Formula	Space group	Method	Result
C12H8N4O9	No. 2	r²SCAN+rVV10	electron occupation of the 2p subshell per nitrogen atom 2.2; occupied N 2p band center relative to the valence band maximum -7.39 eV
Nb2MnMg2O8	No. 15	r²SCAN+U	energy offset ΔE to the next same-spin valence band 0.22 eV
Ta7Ru6B8	P6/m	r2SCAN	ratio of absorption cross-section to particle volume for a small sphere suspended in water at wavelengths of 400 to 700 nm 8.2 μm²/μm³; ratio of absorption cross-section to particle volume for a small sphere suspended in water at wavelengths of 700 to 1350 nm 3.0 μm²/μm³
Au3AgCa	No. 63	r2SCAN	average imaginary part of the interband relative permittivity (800–2500 nm) 42
PdCa4N2	No. 63	r²SCAN shifted to the HSE06 gap	RI (long-wavelength limit) 3.60; optical dielectric constant 12.9; n(589 nm) 3.21; Δn(λ → ∞) 0.952; optical birefringence at 589 nm 2.086; photon energy hν at the 1 per micron onset of direct absorption 0.94 eV
KFe4HC13O13	No. 9	HSE06	calculated smallest valence-to-conduction band separation at the same k-point 2.70 eV; calculated band-gap energy (incl. SOC) 2.69 eV
cubic YHO	No. 216	r2SCAN	average Bader volume of Y 12.8 Å³; average Bader volume of O 15.2 Å³; average Bader volume of H 8.7 Å³
BiSr2BaLi3Sb2	No. 38	r²SCAN+rVV10	effective mass of electrons 0.36 m₀